Formula  Symmetry  Functional  Remark  ΔEf [eV atom⁻¹]
Ga2PSb  P3m1  DFT-PBEsol  -  -0.17
TiNbI8  C2  DFT (LDA)  doubtful: it includes the strain energy of another functional's geometry  -0.99
SnBe4SSe4  Imm2  PET-MAD-S 1.6 (machine-learned potential)  -  -0.73
Cu2GaAlO4  P2/m  DFT-PBE  -  -1.69
KTiOSe  Pmm2  vdW-DF2  doubtful: it includes the strain energy of another functional's geometry  -1.85
ordered Sn0.25Si1.25Ge0.5C  R3  DFT-r2SCAN  -  0.24
TaW2  I4/mmm  DFT-PBE  -  -0.11
CaPbTi2O5Te  Amm2  DFT-r2SCAN  -  -2.52